When Ni$_3$Ag$_6$InSb [Cm, monoclinic] (-0.5% strain applied along the [010] axis) is calculated with DFT-PBEsol, the density of states within about 0.4 eV of the Fermi level is 0.518 states/eV per atom, the energy relative to the unstrained cell is -0.001 meV/atom and the uniaxial stress, positive in tension is -0.152 GPa.
We ran DFT-PBEsol on MnAl12 [Im-3] (at 20 GPa) and found that its density of states within about 0.4 eV of the Fermi level is 0.238 states/eV per atom.
When CdHgSe2 [Imma] is calculated with r2SCAN+SOC, the density of states within about 0.4 eV of the Fermi level is 0.203 states/eV per atom.
When TaTi3Co12 [Immm] (at 1.5 GPa) is calculated with DFT-PBEsol, the density of states within about 0.4 eV of the Fermi level is 1.286 states/eV per atom, the spin polarisation near the Fermi level is -38.43 % and the largest spin moment on one atom is 1.199 μB.
When TiMoVO6 [P-31c] (on the lattice of TiMoTaO6) is calculated with DFT-PBEsol, the density of states within about 0.4 eV of the Fermi level is 0.490 states/eV per atom, the spin polarisation near the Fermi level is 63.52 % and the largest spin moment on one atom is 1.474 μB.
We ran TM on VSn$_2$PtTe$_8$ [P$\bar{3}$m1, trigonal] and found that its density of states within about 0.4 eV of the Fermi level is 0.562 states/eV per atom, its spin polarisation near the Fermi level is 34.78 % and its largest spin moment on one atom is 1.795 μB.
When Mg$_4$Ti$_4$FeRu$_3$Ni$_4$ [P$\bar{4}$3m, cubic] is calculated with rev-vdW-DF2, the density of states within about 0.4 eV of the Fermi level is 0.502 states/eV per atom.
We ran DFT-PBEsol on Mg$_4$Zn$_3$Se$_5$Te$_2$ [R3m, rhombohedral] and found that its density of states within about 0.4 eV of the Fermi level is 0.127 states/eV per atom.
We ran WC on TiIr [Pmma, orthorhombic] and found that its density of states within about 0.4 eV of the Fermi level is 0.817 states/eV per atom.
We ran vdW-DF on TiNi$_5$Cu$_{10}$ [Cmmm, orthorhombic] and found that its density of states within about 0.4 eV of the Fermi level is 0.724 states/eV per atom.
When Hf$_5$TiC$_2$N$_4$ [C2/m, monoclinic] (+1.5% (001) biaxial strain) is calculated with DFT (LDA), the density of states within about 0.4 eV of the Fermi level is 0.292 states/eV per atom.
When CrInTe$_4$ [P2/m, monoclinic] (-1.5% strain applied along the [010] axis) is calculated with DFT (r2SCAN), the density of states within about 0.4 eV of the Fermi level is 0.420 states/eV per atom and the largest spin moment on one atom is 2.743 μB.
We ran HSE12 on Ba$_2$SrY$_3$Ag$_3$Ga$_3$ [Imm2, orthorhombic] and found that its density of states within about 0.4 eV of the Fermi level is 0.534 states/eV per atom.
When CoAg2Al2 [R3m] (spins alternating (0001) planes) is calculated with DFT-PBEsol, the density of states within about 0.4 eV of the Fermi level is 0.625 states/eV per atom, the largest spin moment on one atom is 0.962 μB and the energy relative to the ferromagnetic start is -3.69 meV per Co atom.
When Nb$_{15}$Co [Cmmm, orthorhombic] (+1.6% strain applied along the [010] axis) is calculated with MGGAC, the density of states within about 0.4 eV of the Fermi level is 1.130 states/eV per atom.
When TaNb$_2$MoW$_{12}$ [Fmmm, orthorhombic] is calculated with BEEF-vdW, the density of states within about 0.4 eV of the Fermi level is 0.434 states/eV per atom.